Computed values

We ran PET-OMat-S (machine-learned potential) on a neutral Bi antisite on the La site (Bi_La) in LaBiO3 (space group R-3) (30-atom simulation cell, with respect to the elemental phases) and found that its formation energy is 5.7 eV.
We ran DFT-LDA on NaCu3ZrTeSeS2 (space group Cm) and found that its volume is 21 Å³ per atom.
When the (11-20) surface of Hf2CSb (space group R-3m) (6.8 Å film) is calculated with HSE06 hybrid DFT, the work function is 3.9 eV.
When LiGaPb2O6(10-10) surface (space group P-31m) (slab thickness = 9.3 Å) is calculated with HSEsol, the electron affinity is 5.8 eV.